Computed values

r2SCAN+U, harmonic run on LiCuO₂ [#12] finished: mean phonon frequency by r2SCAN+U = 372 cm⁻¹, zero-point energy by r2SCAN+U = 69.2 meV per atom, top of the phonon spectrum by r2SCAN+U = 722 cm⁻¹, harmonic heat capacity per volume at 298 K by r2SCAN+U = 3.37 MJ/(m³·K)